First-principles data

formula, symmetry, case, theory, remark, result
mono-Cl-terminated Si(100)-(2×1) (one Cl bonded to each dimer atom), -, "etch step (*Si)2(*SiCl)SiCl + Br(g) → Si-Br-Si, with the radical bridging the two atoms whose bond has parted (Br• breaking the Si-Si dimer bond), cell area 1.18 nm²", r2SCAN+rVV10, its electronic state is in doubt; other bonds change too, equilibrium length of the newly formed Si-Br bond in the optimized product structure 2.38 angstrom
α-Al₂O₃, #167, "beryllium-for-aluminum substitution, +2 charge state, S = 3/2, symmetry close to C3", HSE, -, sum of Al atomic spin populations -0.06 electrons; sum of Be atomic spin populations -0.01 electrons; sum of O atomic spin populations 3.06 electrons
diffusion of the interstitial C along the coincidence interface of Si-terminated CoSi2(111) with bcc Ta(110), -, "5:8 surface cells in registry, relative rotation 24.7°, tantalum strained by 0.5% and -1.5%", GGA-PBEsol, "the same calculation in r2SCAN missed its lab check; an idealized interface; the defect probably lies lower away from the interface; the defect's lowest form includes an antisite, and might come apart; some host atoms leave their sites in the lowest form", "lowest-direction migration energy relative to bulk -0.20 eV; migration barrier in the easiest direction minus the bulk's, plus the segregation energy -3.07 eV"
"Ge–O bond-breaking reaction in aqueous HF₂⁻ etching of SiGe oxide, modeled by the Ge(OH)F₂-OSiH₃ cluster", -, "extra explicit waters: 3, etchant: 1 M, mechanism: associative", ωB97M-V/C-PCM//B3LYP-D4, this method missed its lab check, "relative Gibbs energy of the post-reaction complex (25 °C, separated reactants as zero) -57.3 kJ/mol"
a-InGaO (In:Ga = 2:1), -, "O atom (neighbours Ga at 1.82 Å (which has 4 O), Ga at 1.94 Å (5 O), In at 2.16 Å (6 O)), pristine structure from quench run 5, 1 eV line broadening, absolute energy scale set by the measured peak of ZnO", LAK with a full core hole on r2SCAN geometries, not checked against measurements; a learned potential made the glass, O K-edge σ_abs at peak 1 of 3 1.00 Mb; O K-edge XAS peak cross-section (peak 2 of 3) 0.96 Mb; σ_abs at the 3rd of 3 O K-edge peaks 0.39 Mb
a-GaZnO (Ga:Zn = 2:1), -, "Ga atom (with a share of the trapped electrons; neighbours O at 1.88, 1.93 and 1.95 Å; nearest metal Zn at 2.42 Å; 2.78 Å from the defect) at interstitial H (charge -1; as a hydroxyl; nearest metals Ga at 2.4 Å, Ga at 2.6 Å, Ga at 2.8 Å, Ga at 2.9 Å and Ga at 3.1 Å)", r²SCAN, "not checked against measurements; a learned potential made the glass; metals trap two of the electrons; without the cell's charged background, about 0.2 eV higher per unit of positive charge; with the core hole its sign may differ", initial-state Ga 1s core-level binding energy shift relative to the Ga average in the defect-free film -0.54 eV; initial-state Ga 1s core-level shift (CLS) from the same atom's binding energy in the pristine structure -0.58 eV
NiSi2, Fm-3m, "dissolved Pt, rich limits set by the pure elements or spontaneous vacancies, ignoring other compounds", r²SCAN, not checked against measurements, "equilibrium activation energy for diffusion by the interstitial mechanism, relative to its most stable site (Ni-rich limit) 5.02 eV; equilibrium activation energy for diffusion by the interstitial mechanism, relative to its most stable site (Si-rich limit) 4.85 eV"
hexagonal NbSi₂, #180, "Mo dissolved, Δμi ≤ 0 and vacancy E_f ≥ 0 as the only bounds on the rich limits, no limits from other compounds", optB86b-vdW on r2SCAN geometries, not checked against measurements, "equilibrium activation energy for diffusion by the interstitial mechanism, relative to its most stable site (Nb-rich limit) 4.93 eV; equilibrium activation energy for diffusion by the interstitial mechanism, relative to its most stable site (Si-rich limit) 6.53 eV"
Na at the Σ9 (114)[1-10] symmetric tilt grain boundary in bcc Mo, -, "substituting on the most compressed Mo site, one solute atom per 0.84 nm²", r²SCAN, this method missed its lab check, segregation energy ΔE_seg from a bulk Mo substitutional site (negative if bound) 0.16 eV
near-interface O_i at the GaN(0001)/HfO₂ interface, -, "3.3 Å into the GaN from interface 1, the Ga face, (0001), of GaN against HfO2, bonded to 4 Ga at charge +2, bonded to 2 Ga + 1 N at charge 0", TASK, one site in one model; includes a wider rearrangement of the stack; the defect moves or rebonds away from this site; the same calculation in HSE06 missed its lab check, +2/+1 trap level above the GaN valence band edge 1.08 eV; +1/0 trap level above the GaN valence band edge 0.99 eV
a-SiO₂ with OH coverage of 4.1 nm⁻², -, "N atom (in a molecule with no bond to the surface; bonded to H and 2 C; accepting an H bond from O) of intact adsorbed HNEt2, θ = 0.69 nm⁻²", r2SCAN ΔSCF on r2SCAN+rVV10 geometries, "not checked against measurements; one small patch, and a learned potential made the glass; the surface is metastable, as it has a lower form; at best metastable, as a reacted form is lower", core-level N 1s binding-energy shift (relative to N bonded to H and 2 C in gaseous HNEt2) 0.65 eV; initial-state part of the N 1s shift (relative to N bonded to H and 2 C in gaseous HNEt2) 1.59 eV; final-state (screening) part of the N 1s shift (relative to N bonded to H and 2 C in gaseous HNEt2) -0.94 eV
"SiMe3(NMe2) adsorbed on GaN(0001), with three F for every four top Ga atoms", -, "molecular adsorbate, areal density 0.95 nm⁻²", r2SCAN+rVV10, the slab has an unscreened polarization field; a bond of the surface opens, "total Bader charge summed over the adsorbate atoms, net of nuclear charge 0.37 e; adsorbate-induced shift of the vacuum level -1.50 eV"
argutite (GeO₂), -, "defect pair of an arsenic-for-germanium substitution and an oxygen vacancy, q = -1", r²SCAN, such values missed their lab check, average change in oxygen 1s binding energy from its perfect-crystal value for 4 atoms 2.3 Å from the defect center (initial-state approximation) -0.69 eV; average change in germanium 2p binding energy from its perfect-crystal value for 2 atoms 2.5 Å from the defect center (initial-state approximation) -0.59 eV; initial-state ΔBE(O 1s) vs. defect-free crystal (single atom at r = 2.9 Å from defect center) -0.06 eV; average change in oxygen 1s binding energy from its perfect-crystal value for 2 atoms 3.0 Å from the defect center (initial-state approximation) -0.42 eV; average change in germanium 2p binding energy from its perfect-crystal value for 2 atoms 3.1 Å from the defect center (initial-state approximation) -0.47 eV; average change in oxygen 1s binding energy from its perfect-crystal value for 4 atoms 3.2 Å from the defect center (initial-state approximation) -0.27 eV
a-GaZnO (Ga:Zn = 5:1), -, "Ga atom (bonded to 5 O at 1.87 to 2.18 Å), no defects, quench #4", LAK on r2SCAN geometries, such values missed their lab check; a learned potential made the glass, ⁷¹Ga NMR quadrupolar coupling parameter C_Q 22.2 MHz
4H-SiC, -, "defect pair of antisite carbon on the silicon sublattice and a vanadium-for-silicon substitution, 4H polytype, charge 0, spin 1/2, on the quasi-cubic site of Si and the quasi-cubic site of Si, about C1 symmetry, nucleus: C with 3 Si at 1.87 to 1.88 Å and 1 V at 1.99 Å, 1.99 Å from the atom with the most spin", PBEsol on HSE06 geometries, -, ¹³C Fermi contact term a -14.5 MHz; ¹³C anisotropic hyperfine parameter b (A∥ = a + 2b) 0.82 MHz; integrated spin magnetization in the atom's Voronoi volume -0.004 electrons
CH₃CH₂OH(ad) → CH₃CHOH(ad) + H(ad) on EtCp/Ir(111) (EtCp precoverage 1.9 × 10¹⁴ cm⁻²), -, A = 1.61 nm², r2SCAN+rVV10//rev-vdW-DF2, the same calculation in rev-vdW-DF2 missed its lab check on clean surfaces' barriers; any barrier to entering the layer is left out, ETS relative to the gas-phase reactant -0.12 eV
Pd(111) with 1.0 F per nm² on its terrace, -, "etch step *Pd + *F → PdF(g) (the Pd is an adatom, and takes F from the terrace), 1.05 nm² cell", r2SCAN+rVV10, not checked against measurements; r2SCAN+rVV10's magnetism here may be an artefact, ΔE_rxn (to adsorbed products) -0.09 eV
O vacancy with added F near the Al₂O₃/In-terminated InAs(001) interface, -, "0.4 Å into the amorphous Al2O3 from interface 1, the upper cation-terminated (001) face of InAs against Al2O3", HSE, one site in one model; includes a wider rearrangement of the stack; a lower structure may be missing; not checked against measurements, "F binding energy Eb (free-atom reference, EF at the InAs VBM, positive = bound) 5.34 eV; energy cost of removing the bound F as a free atom with EF at mid-gap of InAs 5.46 eV; fluorine binding energy referenced to the isolated atom in the n-type limit (Fermi energy at the CBM of InAs, positive if favorable) 5.58 eV"
amorphous In-Ga-Zn-O (In:Ga:Zn = 2:1:3), -, "O atom (bonded to 1 In and 2 Ga; 3.89 Å from the defect) at an O vacancy holding one H (charge -1; as H on metal; the missing O was bonded to 3 In and 1 Zn; nearest metals In at 2.0 Å, In at 2.1 Å, Zn at 2.4 Å, Zn at 3.2 Å and Zn at 3.2 Å)", r²SCAN, "not checked against measurements; a learned potential made the glass; it may ionize in a larger cell; metals trap two of the electrons, and in HSE06 such forms are almost never as stable as charge +1; includes a lasting rearrangement of the glass; without the cell's charged background, about 0.2 eV higher per unit of positive charge; with the core hole its sign may differ", initial-state O 1s core-level binding energy shift relative to the O average in the defect-free film 0.18 eV; initial-state O 1s core-level shift (CLS) from the same atom's binding energy in the pristine structure 0.09 eV
bixbyite In₂O₃, -, "defect pair of a nitrogen-for-oxygen substitution and a zinc-for-indium substitution, charge -1, spin 1/2, on the In site with 6 O at a mean 2.19 Å, about C1 symmetry, nucleus: In with 1 N at 2.16 Å and 5 O at 2.18 to 2.24 Å, 2.16 Å from the atom with the most spin", HSE, -, integrated spin magnetization in the atom's Voronoi volume -0.004 electrons; integrated s spin density inside the atomic PAW sphere -0.007 electrons; site-projected net spin of p character (PAW sphere) -0.005 electrons; d contribution to the site's PAW-sphere spin magnetisation 0.002 electrons
[Co(C₃H₄N₂)(H₂O)₅]^3+ + C₃H₄N₂ <=> [Co(C₃H₄N₂)₂(H₂O)₄]^3+ + H₂O (aqueous), -, "ligand, in any protonation state: imidazole", ωB97M-V/C-PCM//B3LYP-D4 with no outer waters, the same calculation in ωB97M-V/SMD missed its lab check; a species may have a lower form, log K for binding at 25 °C 13.5
cubic C, #227, "substitutional gold, charge -2, spin 1/2, about Cs symmetry, nucleus: Au with 7 C at 1.91 to 2.53 Å, part of the defect, 1.92 Å from the atom with the most spin", DD-PBE0 on HSE06 geometries, -, integrated spin magnetization in the atom's Voronoi volume 0.256 electrons
one S atom on free-standing monolayer 1H-WSe2 with one Se vacancy in the upper face, -, -, transition-state theory on RPBE-D3(0) on r2SCAN+rVV10 geometries, "not checked against measurements; bonds of the sheet break open; the atom probably desorbs more easily than it passes; rough, by a factor of ten or more; no tunnelling", "base-10 log of the rate constant for penetrating the sheet in s⁻¹, from the site reached on landing from above, at 25 °C -100.1; base-10 log of the rate constant for penetrating the sheet in s⁻¹, from the site reached on landing from above, at 400 °C -37.1"
interstitial H near the interface of amorphous Al2O3 on amorphous Si3N4, -, "4.6 Å into the amorphous Al2O3 from interface 1, bonded to 1 O at charge +1, bonded to 1 Al at charge -1", HSE, "one site in one model; the H stays a proton, with its electrons on the stack's own atoms; this method missed its lab check", "isotropic hyperfine coupling constant A_iso of the 27Al nucleus with the most spin density, charge state 0 821.1 MHz"